First-principles data

With OFR2, we obtain for fcc Fe (space group Fm-3m) a density of states within about 0.4 eV of the Fermi level of 1.094 states/eV per atom, a spin polarisation near the Fermi level of -59.75 % and a largest spin moment on one atom of 2.622 μB. When it is measured, the ordered moment is 0.7 μB (γ, for Fe, neutron diffraction). Calculations on the (010) surface of AuGaS2 (space group Cc) (12.6 Å film) with r2SCAN+D3(BJ)-ATM+SOC (remark: doubtful: it includes the strain energy of another functional's geometry) yield a surface energy of 0.5 J/m². With DFT (r2SCAN), we obtain for the CaCuSb (11-20) surface (space group #194) (slab thickness = 4.4 Å) an ionization potential of 4.3 eV. With r2SCAN+D3(BJ)-ATM, we obtain for the Cs<sub>3</sub>O<sub>4</sub>Ta (100) surface (space group #121) (slab thickness = 6.1 Å) a surface energy of 0.2 J/m². With r2SCAN+rVV10, we obtain for the Mg<sub>3</sub>Se<sub>2</sub>Te (010) surface (space group #9) (slab thickness = 19.4 Å) (remark: doubtful: it includes the strain energy of another functional's geometry) a surface energy of 0.5 J/m². With MACE-MPA-0 (machine-learned potential), we obtain for CoNi<sub>2</sub> (space group #71) a volume of 11 Å³ per atom. Calculations on MgMnSn (space group P4/nmm) with DFT (LDA) yield a density of states within about 0.4 eV of the Fermi level of 0.805 states/eV per atom, a spin polarisation near the Fermi level of -26.31 % and a largest spin moment on one atom of 3.059 μB. Calculations on PSc<sub>5</sub>Se<sub>4</sub> (space group #87) with DFT-PBEsol yield a density of states within about 0.2 eV of the Fermi level of 0.505 states/eV per atom, a shear modulus (Hill average) of 48.52 GPa, a Young's modulus (Hill average) of 123.3 GPa, an elastic constant C11 of 177.1 GPa, an elastic constant C12 of 52.47 GPa and an elastic constant C13 of 32.55 GPa. Calculations on Tl<sub>In</sub> in Au<sub>3</sub>Ca<sub>2</sub>Ga<sub>4</sub>In (space group #115) (1 out of 4) with MACE-MPA-0 (machine-learned potential) yield a substitution energy of 0.5 eV. With HSE06+D3(BJ), we obtain for S<sub>i</sub><sup>0</sup> in HfPt<sub>2</sub>S<sub>8</sub>Sn (space group #1) (24-atom host supercell, chemical potentials taken from the elemental phases) (remark: doubtful: it includes the strain energy of another functional's geometry) a formation energy of 0.7 eV. With PET-OMat-S (machine-learned potential), we obtain for Ag<sub>6</sub>Hf<sub>3</sub>Ti<sub>2</sub>Zr (space group #35) a transverse speed of sound in a polycrystal of 2.165 km/s and an elastic Debye temperature of 270.4 K. With DFT (r2SCAN), we obtain for the Ag<sub>2</sub>BInS<sub>4</sub> (100) surface (space group #82) (slab thickness = 5.5 Å) an ionization potential of 5.6 eV.